| formula | space group | system | theory | result | experiment |
|---|---|---|---|---|---|
| γ-InSe | - | +3.38% shear strain between [1-100] and [11-20] | DD-RSH-CAM | computed smallest direct gap 1.486 eV | unstrained InSe (rhombohedral, R3m): smallest direct gap 1.35 eV |
| Sr2PdH4 | I4/mmm | - | HSE06 | computed smallest direct gap 1.972 eV | - |
| orthorhombic Ga4BSb5 | Imm2, no. 44 | on the lattice of Al4BSb5 | HSE06 | computed smallest direct gap 0.562 eV | - |
| tetragonal Al5P4As | I-4, no. 82 | at 1.5 GPa | mBJ | computed smallest direct gap 2.691 eV | - |
| chalcopyrite ZnGeN2 | - | - | BEEF-vdW | computed smallest direct gap 1.480 eV | ZnGeN2 (Pna21): band gap 3.3 eV (approximate value) |
| tetragonal Mg2AuGaSe4 | I-42m, no. 121 | at 2 GPa | MS1 | computed smallest direct gap 1.280 eV | - |
| orthorhombic YSc2AlN4 | Cmmm, no. 65 | +3.6% biaxial strain in the (010) plane | r²SCANh | computed smallest direct gap 1.292 eV | - |
| orthorhombic C2N2 | Pbca, no. 61 | at 4 GPa | RS-DDH | computed smallest direct gap 7.018 eV | - |
| K2SnWO6 | Fm-3m | - | LDA | computed smallest direct gap 3.129 eV | - |
| alpha-B | - | at 7.5 GPa | AM05 | computed smallest direct gap 1.719 eV | B (amorphous): smallest direct gap 2.08 eV (298 K, onset of direct absorption, tentative assignment, 0.37 um film, optical absorption) |
| cubic HgTe | F-43m, no. 216 | at 8 GPa | HSE06 | computed smallest direct gap 0.371 eV | HgTe (F-43m) at ambient pressure: band gap 0.0 eV (300 K) |
| tetragonal RbK3Na4S4 | I4mm, no. 107 | +3.6% shear strain between [100] and [001] | AM05 | computed smallest direct gap 2.521 eV | - |
| rhombohedral La2SeF2Cl2 | R-3m, no. 166 | +1.2% uniaxial strain along [1-100] | DD-r²SCANH+SOC | computed smallest direct gap 4.548 eV | - |
| tetragonal CsCaP | P4/nmm, no. 129 | - | PBE0 | computed smallest direct gap 3.523 eV | - |
| orthorhombic Mg2AsN3 | Cmc2_1, no. 36 | on the lattice of Mg2SbN3 | PBEsol | computed smallest direct gap 2.065 eV | - |
| rhombohedral CGa4Cl6O | R3m, no. 160 | - | HSE06+D3(BJ) | computed smallest direct gap 3.700 eV; hole eff. mass (directional harmonic avg.) 1.035 m_e | - |